First-principles data

[r2SCAN+rVV10] hydroxylated monoclinic ZrO2(-111), with 4.5 bridging OH per nm², reaction O-Zr(C5H5)(NMe2)2* + O3 → O-Zr(NMe2)2(C5H5O3)* (oxidant's insertion; following O-H* + ZrCp(NMe2)3 → O-Zr(C5H5)(NMe2)2* + HNMe2; the grafted Zr is bonded to two O of the surface), 1.33 nm² cell: transition-state Bader charge of the reacting Zr atom = 2.37 e